Computed values

formula; symmetry; case; method; result
NbRu₂Ti(110) slab; #123; 8.7 Å thick layer; DFT-PBEsol; density of states within about 0.2 eV of the Fermi energy 0.743 states/eV per atom
tetragonal diplatinum silicide; -; -; revPBE; "density of states within about 0.2 eV of the Fermi energy 0.255 states/eV per atom; mean magnitude of the group velocity on the Fermi surface 10.54 10⁵ m/s"